First-principles data

Calculations on MgZnO$_{2}$ [P3m1] with DFT-PBEsol (remark: doubtful: it includes the strain energy of another functional's geometry) yield an energy relative to the Cm structure of -0.28 meV/atom.

With DFT-PBEsol, we obtain for A15 V$_{3}$Ge a formation energy of -0.4 eV per atom. As measured, it has a formation enthalpy of -141.2 kJ/mol (cubic, 298 K).